Simulation summary

Ag2HgGeS4 [I-42m] by r2SCAN -> thermal expansion at 300 K (a) 3.5 ppm/K, thermal expansion at 300 K (b) 3.5 ppm/K, thermal expansion at 300 K (c) 7.7 ppm/K